DFT results

Within DFT-r2SCAN, solute K atoms in cubic Al (Fm-3m, #225) (remark: this method missed its lab check on differences between solutes) is found to have an activation energy for vacancy-mediated diffusion at equilibrium, referenced to the most stable site of 0.87 eV.